The (0001) face of Zr2N2Te (P-3m1, trigonal) was studied in r2SCAN, where its specific surface energy equals 0.67 J m⁻².

The (211) face of ordered Hf0.25Ti0.75Ru (Im-3m, cubic) was studied in r2SCAN, where its specific surface energy equals 2.85 J m⁻².

The (111) face of Co3IrSi8 (Pm-3m, cubic) (spin polarisation off) was studied in r2SCAN, where its specific surface energy equals 1.48 J m⁻².

Within r2SCAN, the (0001) surface of InGaS3 (P61) (remark: perhaps lowered by a distortion) is found to have a specific surface energy of 0.54 J m⁻².

The (21-30) face of Ta3WN4 (P-6m2, hexagonal) was studied in PBEsol, where its specific surface energy equals 2.57 J m⁻².

Within r2SCAN, the (102) surface of HfCoGa5 (P4/mmm) (no spin) is found to have a specific surface energy of 1.21 J m⁻².

The (100) face of NaCuZnSiS4 (I-4, tetragonal) was studied in r2SCAN, where its specific surface energy equals 0.41 J m⁻².

Within r2SCAN, the (021) face of WAl4 (Cm, monoclinic) is found to have a specific surface energy of 1.55 J m⁻².

Within r2SCAN, the (100) face of Ta3GaSi5 (C2, monoclinic) is found to have a specific surface energy of 2.26 J m⁻².

Within r2SCAN, the (0001) face of Hf3TaPb2B6 (P3m1, trigonal) is found to have a specific surface energy of 0.10 J m⁻².

The (010) face of ordered Cs0.5Rb0.5Al3O2N2 (C222, orthorhombic) was studied in r2SCAN+rVV10, where its specific surface energy equals 0.30 J m⁻².

Within r2SCAN, the (100) face of MgMnO4 (P-1, triclinic) is found to have a specific surface energy of 0.41 J m⁻².

The (0001) surface of SiB6CP6 (R3m) was studied in r2SCAN+rVV10 (remark: may be polar), where its specific surface energy equals 2.74 J m⁻².

Within r2SCAN, the (120) face of WRe2Fe2CoP3 (Pnma, orthorhombic) is found to have a specific surface energy of 2.20 J m⁻².

Within r2SCAN, the (114) face of PdAu6Tl (I4/mmm, tetragonal) is found to have a specific surface energy of 0.79 J m⁻².

Within r2SCAN, the (111) face of DyIn3O6 (Pcca, orthorhombic) is found to have a specific surface energy of 0.98 J m⁻².

The (01-1) surface of Bi12PdTa2WO28 (P1) was studied in r2SCAN (remark: may be polar), where its specific surface energy equals 0.66 J m⁻².

Within r2SCAN, the (321) surface of Hf4MoGe3 (I4/mcm) is found to have a specific surface energy of 1.99 J m⁻².

The (01-18) surface of ZnInAsSe (R3m) was studied in r2SCAN+rVV10, where its specific surface energy equals 0.60 J m⁻².

The (001) face of ScGe (Cmcm, orthorhombic) was studied in r2SCAN, where its specific surface energy equals 1.26 J m⁻².

The (131) face of Ca12Hf5GeO24 (P2/m, monoclinic) was studied in r2SCAN, where its specific surface energy equals 1.11 J m⁻².

The (10-11) surface of Ga13Al14Ge2As27 (R3) was studied in r2SCAN (remark: may be polar), where its specific surface energy equals 1.04 J m⁻².

Within r2SCAN, the (02-21) face of Sc2HfTaRu4 (R-3m, rhombohedral) is found to have a specific surface energy of 2.72 J m⁻².

The (11-20) face of Cd2Zn (P-3m1, trigonal) was studied in r2SCAN+rVV10, where its specific surface energy equals 0.67 J m⁻².